Simulation summary

We ran HSE06+BSE on KLu₂F₇ (space group #65) (remark: doubtful) and found that its exciton binding energy (lowest direct state) is 3.686 eV, its first bright exciton energy EX is 5.492 eV and its index of refraction n at a wavelength of 589 nm accounting for electron-hole attraction is 1.538.